{"compound": "tetragonal AuGaI4", "space_group": "#82", "method": "r2SCAN + SOC", "VB split-off energy [eV]": 0.53, "SOC-induced valence-band spin splitting [meV]": 0.00, "valence-band linear Rashba/Dresselhaus spin-splitting coefficient [eV Å]": 0.13, "CB spin splitting [meV]": 0.00, "spin-splitting parameter α of the conduction band [eV Å]": 0.11}
{"compound": "triclinic As2SSe2", "space_group": "#2", "method": "r2SCAN+rVV10", "calculated E_gap [eV]": 0.7, "measured": "As2SSe2 (amorphous): optical gap = 1.62 eV (298 K, photon energy where absorption coefficient is about 8 cm-1, optical transmission)"}
{"compound": "monoclinic Ag4F7Mg", "space_group": "#12", "method": "HSE06", "maximum absolute local magnetic moment on Ag (atomic-sphere integration) [Bohr magnetons]": 0.21}
{"compound": "orthorhombic La4Pt3Si", "space_group": "#25", "method": "r2SCAN", "remark": "metallic, and in good metals electrons carry most of the heat", "B/G": 4.18, "P-wave velocity V_P [km s⁻¹]": 3.39, "S-wave velocity V_S [km s⁻¹]": 1.44, "average speed of sound [km s⁻¹]": 1.63, "T_Debye [K]": 165, "minimum lattice thermal conductivity κ_min [W/m-K]": 0.40}
{"compound": "rhombohedral As2Cu4Na", "space_group": "#166", "method": "r2SCAN", "resistivity–mean free path product along the worst axis [×10⁻¹⁶ Ω m²]": 514}
{"compound": "V6CrSi", "space_group": "Pm-3", "method": "r2SCAN", "mean Bader basin volume V_Bader of V [Å3]": 11.7, "mean Bader basin volume V_Bader of Cr [Å3]": 15.1, "mean Bader basin volume V_Bader of Si [Å3]": 17.9}
{"compound": "orthorhombic Ca4N2Te", "space_group": "#63", "method": "r2SCAN", "m_h* (∥ a) [m₀]": 0.70, "hole mass along the b-axis [m₀]": 3.7, "hole effective mass along c [m₀]": 4.7}
{"compound": "trigonal AsBaIn", "space_group": "#156", "method": "r2SCAN+rVV10", "first-neighbor distance r(In–As) [Å]": 2.84, "first-neighbor distance r(Ba–As) [Å]": 3.25}
{"compound": "monoclinic N5Ti4V", "space_group": "#12", "method": "r2SCAN", "D(E_F) [per eV per atom]": 0.35}
{"compound": "monoclinic Au3Ca3Ga8", "space_group": "#12", "method": "r2SCAN", "CIE L*": 83, "CIELAB red-green coordinate a*": 2, "CIE b*": 2, "C* value in CIELAB color space": 3}
{"compound": "CaIrO3-type Al2O3", "method": "r2SCAN", "mean Bader basin volume V_Bader of Al [Å3]": 3.2, "mean Bader basin volume V_Bader of O [Å3]": 11.5}
{"compound": "LiScPuCl6", "space_group": "P-31c", "method": "r2SCAN+U", "saturation magnetic polarisation J_s [T]": 0.31}
{"compound": "orthorhombic HoKSe3Zn", "space_group": "#63", "method": "HSE06", "remark": "4f levels left out", "calculated direct gap E_g^dir [eV]": 3.07}
{"compound": "Ba2Mg6PdGa", "space_group": "R-3m", "method": "r2SCAN", "bare plasma frequency ω_pl [eV]": 2.57, "RMS Fermi velocity [×10⁵ m/s]": 4.07, "resistivity–mean free path product (ρλ) [×10⁻¹⁶ Ω m²]": 31.0, "ω_p,min [eV]": 2.30, "largest principal value of ω_p [eV]": 2.70, "ρ_0λ along the best axis [×10⁻¹⁶ Ω m²]": 28.3}
{"compound": "Ti2SbSe2", "space_group": "R-3m", "method": "r2SCAN+rVV10", "bare plasma frequency ω_pl [eV]": 2.10, "RMS Fermi velocity [×10⁵ m/s]": 2.14, "resistivity–mean free path product (ρλ) [×10⁻¹⁶ Ω m²]": 28.6, "ω_p,min [eV]": 0.14, "largest principal value of ω_p [eV]": 2.57, "ρ_0λ along the best axis [×10⁻¹⁶ Ω m²]": 19.1}
{"compound": "hexagonal BMg3N3", "space_group": "#176", "method": "HSE06", "calculated E_gap [eV]": 3.2}
{"compound": "KSr2USe5", "space_group": "Immm", "method": "r2SCAN+rVV10", "EFG tensor eigenvalue V_zz for K [×10²¹ V/m²]": 0.87, "K quadrupolar asymmetry parameter η_Q": 0.72, "magnitude of the K quadrupole coupling constant [MHz]": 1.27, "highest-frequency K NQR line [MHz]": 0.688, "EFG tensor eigenvalue V_zz for Sr [×10²¹ V/m²]": -3.81, "Sr quadrupolar asymmetry parameter η_Q": 0.49}
{"compound": "tetragonal Cu2GdLaO2Se2", "space_group": "#99", "method": "r2SCAN", "EFG tensor eigenvalue V_zz for O [×10²¹ V/m²]": -1.19, "O quadrupolar asymmetry parameter η_Q": 0.09, "magnitude of the O quadrupole coupling constant [MHz]": 0.738, "highest-frequency O NQR line [MHz]": 0.221}
{"compound": "tetragonal Ga3MgSr", "space_group": "#119", "method": "r2SCAN", "ε″ (interband, 3 eV)": 16, "ε″ (interband, 5 eV)": 5.0}
{"compound": "triclinic Li8Na2O44U11W2", "space_group": "#2", "method": "r2SCAN", "first-neighbor distance r(W–O) [Å]": 1.74, "first-neighbor distance r(U–O) [Å]": 1.82, "first-neighbor distance r(Li–O) [Å]": 1.99, "first-neighbor distance r(Na–O) [Å]": 2.47}
{"compound": "triclinic C6H7K2NO9S", "space_group": "#2", "method": "r2SCAN + SOC", "SOC-induced valence-band spin splitting [meV]": 0.00, "valence-band linear Rashba/Dresselhaus spin-splitting coefficient [eV Å]": 0.00, "CB spin splitting [meV]": 0.00, "spin-splitting parameter α of the conduction band [eV Å]": 0.00}
{"compound": "KCr(PO4)F", "space_group": "Pna21", "method": "r2SCAN+U", "ΔE_f [eV/atom]": -2.7}
{"compound": "orthorhombic GeSc", "space_group": "#63", "method": "r2SCAN", "average Bader charge of Sc [e]": 1.45, "average Bader charge of Ge [e]": -1.45}
{"compound": "Ca2Au2Ge", "space_group": "C2/c", "method": "r2SCAN", "Fermi-level DOS projected onto Ca 3d orbitals (per eV per Ca atom)": 0.24, "Fermi-level DOS projected onto Au 5d orbitals (per eV per Au atom)": 0.048, "Fermi-level DOS projected onto Ge 4s orbitals (per eV per Ge atom)": 0.045, "Fermi-level DOS projected onto Ge 4p orbitals (per eV per Ge atom)": 0.21}